First-principles data

Compound & Space group & Theory & V/N [Å3/atom] \\
\hline
GeSi$_2$ & C2/m, #12 & GFN1-xTB (tight binding) & 22.7 \\